First-principles data

Formula, Space group, Theory, DOS near E_F (about ±0.4 eV) [states/eV per atom]
Y2TeSe, P4mm, r2SCAN-L, 0.516